Computed values

DFT (r2SCAN) gives a neutral Se-on-Cr antisite (site 1 of 3) in TlCr5Se8 (C2/m) (28-atom cell) a net spin moment of the cell of 28 μB and a largest spin moment on one atom of 3.139 μB.
r2SCAN+rVV10 gives iron substituting for palladium (FePd) in Co-Pd-Ni compound CoPdNi₂ (P-6m2) (1 in 9) (remark: doubtful) a net spin moment of the cell of 37.75 μB.
DFT-PBEsol predicts that a neutral manganese self-interstitial (Mnᵢ) in MnTlAsI₆ (P312) (27-atom cell) has a net spin moment of the cell of 20 μB and a largest spin moment on one atom of 4.424 μB.
r2SCAN+D3(BJ) predicts that indium substituting for hafnium (InHf) (8-fold site) in Hf₃GeO₈ (I-42m) (1 in 12) has a net spin moment of the cell of 0.916 μB and a largest spin moment on one atom of 0.073 μB.
DFT-PBEsol gives rhenium substituting for yttrium (ReY) in 2H-CuYO₂ (1 in 8) a net spin moment of the cell of 2 μB.
DFT-PBEsol predicts that niobium substituting for copper (NbCu) in chalcopyrite copper aluminum telluride (1 in 8) (remark: doubtful: the moment doesn't fit the electron count, so bands are partly filled on this k-mesh) has a net spin moment of the cell of 3.5 μB and a largest spin moment on one atom of 1.625 μB.
DFT (r2SCAN) gives Te substituting for Cl in PdSe6Cl2 (P21/c) (12.5% Te) a net spin moment of the cell of 1 μB and a largest spin moment on one atom of 0.304 μB.
DFT (LDA) gives a neutral phosphorus-site vacancy (VP) (site 2 of 4) in ordered In₀.₂Al₀.₈P₀.₈As₀.₂ (Imm2) (30-atom cell) (remark: doubtful) a net spin moment of the cell of 0.160 μB and a largest spin moment on one atom of 0.011 μB.